DFT results

crystal  system  theory  remark  ¹⁷O NMR quadrupolar coupling parameter C_Q [MHz]  quadrupole asymmetry parameter η
amorphous InGaZnO4 with a low mass density of 4.75 g cm⁻³  O atom (bonded to 1 In and 3 Zn; 3.71 Å from the defect) at interstitial H (charge +1; as a hydroxyl; nearest metals In at 2.6 Å, In at 2.6 Å, Zn at 2.8 Å, In at 2.8 Å and Zn at 3.0 Å)  r2SCAN meta-GGA  such values missed their lab check; a learned potential made the glass  2.92  0.33